the rhombohedral Pd<sub>4</sub>W(10-11) surface in No. 166 (7.1 Å slab) was studied in r2SCAN meta-GGA, where its mean nearest-neighbour (NN) spacing equals 2.673 Å, its vertical distance between the film's topmost and bottommost nuclei equals 6.604 Å and its shortest nearest-neighbor distance equals 2.630 Å.
The (100) surface of AgCd2AlO4 in I-42m (10.1 Å film) was studied in HSE12s, where its theoretical E<sub>g</sub> equals 1.80 eV.
Within PET-MAD-S 1.6 (machine-learned potential), monoclinic Bi<sub>3</sub>Pd<sub>2</sub>Sr<sub>2</sub> in No. 12 is found to have a ΔH<sub>f</sub> of -0.65 eV per atom.
Within MS0, a neutral molybdenum vacancy defect (site 2 of 2) in trigonal Mo<sub>2</sub>TiSe<sub>2</sub>Te<sub>4</sub> in No. 156 (36-atom cell, μ<sub>i</sub> = μ<sub>i</sub>(pure element)) (remark: doubtful: it includes the strain energy of another functional's geometry) is found to have a defect formation energy of 3.21 eV.
Within GGA-PBEsol, the monoclinic FeMnSi<sub>2</sub>(100) surface in No. 4 (4.4 Å slab) is found to have a density of states N(E) averaged over approximately E<sub>F</sub> ± 0.2 eV of 0.914 states/eV per atom, a spin polarization P close to the Fermi level of -42.26 % and a largest local magnetic moment (spin contribution) of 2.607 μ_B.
the monoclinic In<sub>2</sub>Mg(010) surface in No. 8 (10.0 Å slab) was studied in r2SCAN meta-GGA, where its mean nearest-neighbour (NN) spacing equals 3.052 Å, its vertical distance between the film's topmost and bottommost nuclei equals 8.307 Å and its shortest nearest-neighbor distance equals 2.982 Å.
tetragonal Al<sub>3</sub>In<sub>2</sub>Sb<sub>5</sub> in No. 119 was studied in AM05, where its hole conductivity effective mass (directional harmonic mean) equals 0.111 m₀.
Sc2TeS in R3m was studied in HSE06 hybrid DFT, where its theoretical E<sub>g</sub> equals 0.00 eV.
the rhombohedral CuAgF<sub>6</sub>(11-20) surface in No. 148 (5.2 Å slab) was studied in GGA-PBEsol (remark: doubtful), where its largest local magnetic moment (spin contribution) equals 0.000 μ_B.
Within HSE06 hybrid DFT, trigonal Ni<sub>9</sub>PtCo<sub>2</sub> in No. 164 is found to have a magnetic moment of 1.06 Bohr magnetons per atom.
A sodium-on-tantalum substitution in B-tantalum pentoxide (1-in-8 replacement) was studied in HSE06 hybrid DFT, where its a equals 13.03 Å, its cell length b equals 4.942 Å, its unit-cell edge length c equals 5.610 Å, its avg. dopant–NN distance (6 neighbors) equals 2.251 Å and its volumetric strain based on volume per atom equals 4.633 %.
Within PBEsol+DMFT, a vanadium-on-cadmium substitution in NaCl-type cadmium sulfide (3.7% V doping) is found to have a largest screened d-shell local moment in the paramagnetic phase of 3.087 μ_B and a largest instantaneous d-shell magnetic moment of 3.223 μ_B.
Within PBEsol+U, orthorhombic Co<sub>5</sub>LaP<sub>3</sub> in No. 63 is found to have a density of states N(E) averaged over approximately E<sub>F</sub> ± 0.4 eV of 0.602 states/eV per atom.
Within optB88-vdW, the trigonal Pd<sub>2</sub>HfP<sub>2</sub>(11-20) surface in No. 164 (7.8 Å slab) is found to have a WF of 4.99 eV.
the rhombohedral Al<sub>4</sub>CdSb<sub>4</sub>S(11-20) surface in No. 160 (8.7 Å slab) was studied in GGA-PBEsol, where its electron affinity χ equals 4.11 eV.
the tetragonal MoWGe<sub>2</sub>Si<sub>2</sub>(110) surface in No. 123 (6.9 Å slab) was studied in GGA-PBEsol, where its WF equals 4.40 eV.